compound  space group  case  method  remark  result
Si(100)-(2×1), with one Cl on each dimer atom  -  etch step (*Si)2(*SiCl)SnCl → the surface without it + SnCl2(g) (SnCl2 leaving, with its neighbour's Cl; Sn in place of the reacting Si atom), 1.18 nm² cell  transition-state theory on rev-vdW-DF2//r²SCAN+rVV10  r2SCAN+rVV10 missed its lab check on barriers; a structure isn't fully relaxed; for the first to leave a perfect terrace; the products lie above the transition state; the saddle may be that of another motion  log10(k/s⁻¹) for barrier crossing at 25 °C -39.9; log10(k/s⁻¹) for barrier crossing at 250 °C -16.3; log10(k/s⁻¹) for barrier crossing at 600 °C -3.7
a single Co adatom at a close-packed step of Ag(100)  -  -  r²SCAN+rVV10  this method missed its lab check on barriers  upper-terrace diffusion barrier (hopping) 0.659 eV; barrier to adatom hopping along the ascending step edge, on the lower terrace side 0.432 eV; descent saddle-point energy for the hop mechanism, relative to the upper-edge adsorption site 0.901 eV; Ehrlich–Schwöbel barrier via hopping (saddle-point energy at the step minus that on the terrace) 0.305 eV; interlayer diffusion barrier by the exchange (push-out) mechanism, from the upper step edge 0.322 eV; excess energy of the exchange-descent transition state over the terrace-diffusion transition state -0.274 eV
SiO$_2$ (amorphous, surface OSiMe3: 2.1 nm⁻², surface OH: 2.1 nm⁻²)  -  band of the antisymmetric Si-C stretch of CH3 bonded to Si (mixed with the rock of CH3 bonded to Si; 5 modes per cell), 1.5 nm² surface cell  r²SCAN+rVV10  one small patch, and a learned potential made the glass  ⟨d⟩ of the stretching bonds 1.860 angstrom; Cartesian interatomic force constant along the bond 15.2 eV/Å²
Ba-substituted perovskite SrTiO$_3$ (4 Ba on Sr sites per 8 formula units)  -  one quasi-random cell, (111) film clamped to the lattice of SrRuO3, space group Cc, pseudocubic axes a ≤ b ≤ c  DFT (LDA)  the same calculation in r2SCAN+rVV10 missed its lab check; for one orientation of the dopants; the cell is polar, so this may be a frozen ferroelectric's response; r2SCAN+rVV10 missed a lab check of how strain shifts anatase's soft mode; omits the quantum motion that keeps real SrTiO3 non-polar  ω$_{soft}$ (E ∥ a) 80 cm^-1; soft TO mode frequency for E ∥ b 80 cm^-1; soft-mode frequency (E ∥ c) 74 cm^-1; proportion of the ionic dielectric response along a arising from the soft phonon 0.32; soft-mode fraction of the ionic dielectric constant along b 0.32; soft-mode fraction of the ionic dielectric constant along c 0.77
gaseous Ti(O)H2  -  name: dihydridooxotitanium  binary-encounter-Bethe (BEB) theory on G0W0 levels//ωB97X-D3(BJ)  not checked against measurements  electron-impact ionization rate constant (Maxwellian EEDF, T$_e$ = 2 eV) 1.7e-16 m³/s; electron-impact ionization rate constant (Maxwellian EEDF, T$_e$ = 3 eV) 1.5e-15 m³/s; electron-impact ionization rate constant (Maxwellian EEDF, T$_e$ = 5 eV) 9.8e-15 m³/s; electron-impact ionization rate constant (Maxwellian EEDF, T$_e$ = 10 eV) 4.8e-14 m³/s
surface reaction CH$_3$OH_ads → CH$_3$O_ads + H_ads on Ru(0001) with 5.9 × 10¹⁴ cm⁻² of preadsorbed C$_2$H$_5$  -  supercell area of 1.02 nm²  r²SCAN+rVV10//rev-vdW-DF2  not checked against measurements  reaction energy with each species adsorbed separately -0.43 eV
amorphous multicomponent oxide with In, Ga and Zn cations in a mole ratio of 2:3:1  -  In atom (bonded to 6 O at 2.05 to 2.30 Å), melt-quench model no. 4, without defects  r²SCAN with semicore states  such values missed their lab check, which had only other elements; a learned potential made the glass; the sign means little, as η is near 1  ¹¹⁵In nuclear quadrupole coupling constant (C_Q) -216 MHz
aqueous conversion of [MoO(C2H6O7P2)(OH)(H2O)2] (distorted octahedral, doublet, ligand bound by 2 phosphoryl O, protonated at alcohol O and phosphoryl O ×2) to [MoO(C2H6O7P2)(OH)(H2O)] (trigonal bipyramidal, doublet, ligand bound by 2 phosphoryl O, protonated at alcohol O and phosphoryl O ×2)  -  balanced by liquid water; ligand, in any protonation state: 1-hydroxyethane-1,1-diphosphonate  PBE0-D3(BJ)/SMD//B3LYP-D4 with no outer waters  not checked against measurements  standard ΔG at 25 °C -16.6 kJ mol⁻¹
(010)-oriented β-Ga$_2$O$_3$ with a hydroxylated surface (terminal OH: 5.8 × 10¹⁴ cm⁻², bridging OH: 5.8 × 10¹⁴ cm⁻²)  -  surface Ga atom (bonded to 5 O, and to Cl of the adsorbate; 1.8 Å below the adsorbate-free surface's top heavy atom) beside reacted SiMe3Cl (split into C3H9Si (on O) and Cl (on Ga)), adsorbed at an areal density of 0.73/nm²  PBEsol ΔSCF on r²SCAN+rVV10 geometries  its lab check passed, but had no case like this; other products may be lower  Ga 2p3/2 CLS relative to the substrate component 0.04 eV
bare Cu(100)  -  O atom (bonded to Mo, and to 2 Cu of the surface) of intact adsorbed MoO2Cl2, coverage 0.99 per nm²  RPBE ΔSCF on r²SCAN+rVV10 geometries  its lab check passed, but had no case like this; at best metastable, as a reacted form is lower  O 1s BE (vs. E$_F$, one-point calibration to experiment) 530.54 eV
molybdenum mononitride (MoN)  Pnma  migration of the cadmium interstitial, a > c > b  RPBE on r²SCAN geometries  not checked against measurements; the perfect host can distort, which makes this less sure  activation energy for migration in the [010] direction 2.57 eV; activation energy for migration within the (001) plane 2.78 eV; 3D migration barrier 2.94 eV; solution energy at the highest saddle point, relative to bulk Cd 12.92 eV; energy cost of the true interstitial over the most stable form, where it replaces a host atom on its site 2.33 eV; interstitial migration energy E$_m$ along a path that never takes a substitutional site 0.80 eV
OH-terminated 4H-SiC(0001), one OH per outermost Si atom  -  ordered monolayer of the aminosilane C16H34F3NSi (O-H* + R-SiMe2(NMe2) → O-SiMe2R* + HNMe2, R = 12,12,12-trifluorododecyl), 2.44 molecules/nm², 1 per cell  optB88-vdW on rev-vdW-DF2 geometries  this kind of calculation missed its lab check; on the hexagonally stacked one of this polytype's two terraces; such changes were mostly too negative; the uncoated slab has two close forms, which differ in work function  change in work function after coating, taken as the vacuum-level step with band bending neglected 0.49 eV
clean (001)-oriented C54 TiSi$_2$ surface  -  N atom (bonded to 2 C and W) of intact adsorbed W(NtBu)2(NMe2)2, adsorbed at an areal density of 0.64/nm²  r²SCAN ΔSCF on r²SCAN+rVV10 geometries  not checked against measurements; the thin slab distorts; the surface is metastable, as it has a lower form; partly dissociated, with a bond stretched by over 18%; a bond of the surface opens  core-level N 1s binding-energy shift (relative to N bonded to 2 C and W in gaseous W(NtBu)2(NMe2)2, after adding the adsorbate-free surface's work function) -1.92 eV; initial-state part of the N 1s shift (relative to N bonded to 2 C and W in gaseous W(NtBu)2(NMe2)2, after adding the adsorbate-free surface's work function) 0.03 eV; final-state (screening) part of the N 1s shift (relative to N bonded to 2 C and W in gaseous W(NtBu)2(NMe2)2, after adding the adsorbate-free surface's work function) -1.95 eV
O vacancy holding one H in amorphous In-Y oxide (In:Y = 5:1)  -  H attached to In (1.86 Å) and a second In (1.89 Å), 2.50 Å from the closest O, charge state q = -1  DFT-r2SCAN  a learned potential made the glass; this method's wavenumbers just missed their lab check  largest harmonic wavenumber of the hydrogen vibrations 1592 cm^-1; Bader atomic charge of H -0.47 e
CHCCHCHO(ads) → CHCCHCO(ads) + H(ads) on the Rh(100) surface  -  -  harmonic transition-state theory on RPBE//rev-vdW-DF2  -  200 °C forward rate constant, log10(k/s⁻¹) 11.0; 300 °C forward rate constant, log10(k/s⁻¹) 11.5; 400 °C forward rate constant, log10(k/s⁻¹) 11.9; 300 °C reverse rate constant per site at unit coverages, log10(k/s⁻¹) 8.0
the reaction Cu(P(CH3)3)(acac)(g) + 7 AlH(CH3)2(g) → CuAl2(s) + Al(acac)(CH3)2(g) + 4 Al(CH3)3(g) + P(CH3)3(g) + 7/2 H2(g)  -  acac: acetylacetonate  RPBE//rev-vdW-DF2  this method missed its lab check, putting depositions too far uphill  electronic energy of reaction -5.36 eV; Δ$_r$G at 200 °C, p$_i$ = 1 bar for every gas -5.28 eV; Δ$_r$G at 300 °C, p$_i$ = 1 bar for every gas -5.29 eV; Δ$_r$G at 400 °C, p$_i$ = 1 bar for every gas -5.30 eV
Cu substituting for Sc at the coincidence interface of Al$_3$Sc(111) with Si-terminated 3C-SiC(111)  -  1 solute per 1.16 nm², 4:13 surface unit cell match, twist angle 13.9°, SiC strain 4.1% and 4.1%  RPBE  the same calculation in r2SCAN missed its lab check; an idealized interface, with no sites tried inside the SiC; the conductor would break within itself first; includes a transfer of charge that parted faces wouldn't have  Rice-Wang change in cleavage work per impurity atom (negative when embrittling), impurity left on the SiC side of the cleaved interface 1.44 eV
hafnium nitride (HfN)  Fm$\bar{3}$m  isolated 1.75 nm thick (110) slab, 11-layer slab  DFT-r2SCAN  magnetic here, unlike the bulk, perhaps spuriously  N(E$_F$) 0.315 states/(eV atom)
amorphous multicomponent oxide with In, Ga and Zn cations in a mole ratio of 1:3:6  -  Ga atom (bonded to 4 O at 1.79 to 1.92 Å), melt-quench model no. 8, without defects  LAK on r²SCAN geometries  such values missed their lab check; a learned potential made the glass  C_Q (e²qQ/h) of ⁷¹Ga 16.1 MHz
Al_Sn point defect in unsupported puckered 2D SnSe  -  -  DFT-HSE06  such sites, shapes and spins missed their lab check  net spin magnetic moment (q = -1) 0.0 μ_B; nearest-neighbor distance of the Al atom (to Se) in the -1 charge state 2.38 angstrom; Al Bader charge, charge state -1 2.19 e
β-Si$_3$N$_4$(0001) substrate with reactive-site densities of 6.0 NH$_2$/nm² and 6.0 NH/nm²  -  reaction N-Si(SiCl3)Cl2* + NH3 → N-Si(SiCl3)Cl(NH2)* + HCl (co-reactant's ligand exchange; following N-H* + Si2Cl6 → N-Si(SiCl3)Cl2* + HCl; the grafted Si is bonded to one NH of the surface; SiCl3 = trichlorosilyl), 1.50 nm² supercell  RPBE//r²SCAN+rVV10  r2SCAN+rVV10 missed its lab check on barriers; the saddle may be that of another motion  activation energy (largest minimum-to-saddle rise) 0.50 eV; ΔE‡ measured from the infinitely separated reactants 0.62 eV; activation energy of the reverse step, largest rise from a minimum to a saddle 0.22 eV
slab of hexagonal wurtzite AlN(0001) in contact on both sides with the (0001) surface of short-circuited ruthenium electrodes  -  8 cation planes thick, hcp Ru strained to fit the film, abrupt single-domain model, with 1 N added for each outermost cation at its top interface, polarized toward the top interface  LDA on r²SCAN+rVV10 geometries  not checked against measurements  normal component of the electric field within the film (negative if directed against the polarisation) 0.6 MV/cm
corundum (alumina)  -  tellurium-for-oxygen substitution (TeO), total magnetic moment 0 μB for q = 0 and 1 μB for q = -1  HISS  one charge is never the lowest (negative U); such values missed their lab check  E(q = 0, R$_{eq}$ of q = -1) − E(q = 0, R$_{eq}$ of q = 0) 2.80 eV
gallium antimonide (GaSb)  F$\bar{4}$3m  stretched along [100], otherwise unconstrained  RPBE  the same calculation in r2SCAN missed its lab check  ideal tensile strength (ITS, first local maximum in true stress) 10.1 GPa
single sulfur atom on the (0001) face of hafnium  -  -  transition-state theory on RPBE with PBEsol's prefactor  the same calculation in r2SCAN+rVV10 missed its lab check on barriers; the program warned about an electronic state; the slab's magnetism may be an artefact  hop frequency per pathway in the easiest direction at 25 °C 6.4e+07 s⁻¹; hop frequency per pathway in the easiest direction at 100 °C 5.8e+08 s⁻¹; hop frequency per pathway in the easiest direction at 250 °C 7.2e+09 s⁻¹; hop frequency per pathway in the easiest direction at 400 °C 2.9e+10 s⁻¹
ordered In$_{0.25}$Al$_{0.75}$P  P$\bar{4}$3m  silicon-for-aluminum substitution (SiAl), atomically ordered alloy, growth limit most favourable to defect formation, silicon and aluminum chemical potentials of 0 and -1.13 eV, respectively, measured from the elements  r²SCAN with HSE06 band edges + a hydrogenic model with r²SCAN's band mass  not checked against measurements  formation energy at the VBM for charge state 0 1.22 eV
reaction MoCp2* → Mo(Cp)* + (Cp)* on Si-terminated Mo3Si(110)  -  -  harmonic transition-state theory on RPBE//rev-vdW-DF2  an adsorbate's ring lies on the surface, and has nearly left its metal  200 °C forward rate constant, log10(k/s⁻¹) 13.0; 300 °C forward rate constant, log10(k/s⁻¹) 13.1; 400 °C forward rate constant, log10(k/s⁻¹) 13.1
hydroxylated monoclinic ZrO2(001), with 7.5 bridging OH per nm²  -  reaction O-Zr(NMe2)3* + H2O → O-Zr(NMe2)2(OH)* + HNMe2 (co-reactant's ligand exchange; following O-H* + Zr(NMe2)4 → O-Zr(NMe2)3* + HNMe2; the grafted Zr is bonded to two O and one OH of the surface), 1.07 nm² cell  r²SCAN+rVV10  -  vacuum-referenced highest occupied level of the reacted slab once any volatile product has desorbed -5.25 eV; E$_{LUMO}$ of the reacted slab vs. vacuum (any gas-phase product removed) -2.08 eV; Δμ$_z$ per cell (z outward, surface after the step minus surface before, any gaseous product removed) 0.10 e Å
NbN  P-6m2  dissolved Zn, rich limits set by the pure elements or spontaneous vacancies, ignoring other compounds  RPBE on r²SCAN geometries  not checked against measurements  Q$_{int}$ (equilibrium, Nb-rich, from the most stable site) 7.16 eV; Q$_{int}$ (equilibrium, N-rich, from the most stable site) 9.07 eV
diamond(110) otherwise covered with H  -  reaction NH2* → NH* + H* (decomposition of an adsorbed fragment; the group's H moves to a surface C atom that is bonded to its site) at two bonded surface atoms (C-NH2 and bare C), cell area 1.07 nm²  r²SCAN+rVV10  -  ZPE correction to the activation barrier -0.16 eV; zero-point correction to the reaction energy -0.03 eV
gas-phase dissociation NbF5(NCMe) → NbF5 + MeCN  -  NCMe: acetonitrile  PBE0-D3(BJ)//ωB97X-D3(BJ)  not checked against measurements  bond dissociation energy at 0 K 0.82 eV
the reaction BH2N(C(CH3)(NCH(CH3)2))(CH(CH3)2)* → iPr-amd* + BH2* on Co(0001)  -  iPr-amd: N,N'-diisopropylacetamidinate  harmonic transition-state theory on optB88-vdW//rev-vdW-DF2  the same calculation in rev-vdW-DF2 missed its lab check on barriers; a lower, chelated state may have been missed  200 °C forward rate constant, log10(k/s⁻¹) 3.6; 300 °C forward rate constant, log10(k/s⁻¹) 5.4; 400 °C forward rate constant, log10(k/s⁻¹) 6.6